HSE06 gives Cs2Ba2SrO4 (P3m1, no. 156) a calculated band-gap energy of 2.44 eV. r2SCAN gives Ba2Sr4Hf3O10S2 (Cmce, no. 64) a theoretical density of 6.38 g/cc, an energy relative to competing phases of 15 meV per atom and a crystal binding energy relative to isolated atoms of 6.43 eV/atom.